First-principles data

| Formula | Case | Functional | Remark | net Mo gain per ALD cycle at a substrate temperature of 100 °C [atoms/nm²] | net Mo gain per ALD cycle at a substrate temperature of 200 °C [atoms/nm²] |
|---|---|---|---|---|---|
| thermal Mo ALD (Mo(N(CH3)2)4 + HCOOH) on Mo(321) | doses: 10 Pa for 2 s then 100 Pa for 10 s, with 5 s purges | a mean-field microkinetic model on optB88-vdW//rev-vdW-DF2 (worse than guessing on published processes) | this model missed its lab check; every site acts as a step edge in the model; the model has no sink for the precursor's carbon, so any that stays limits growth; saturation is unsure, as dense layers rebuild the surface; no growth of Mo, with solid C favoured; that may be false, as this functional puts deposition too far uphill | 0.00 | 0.00 |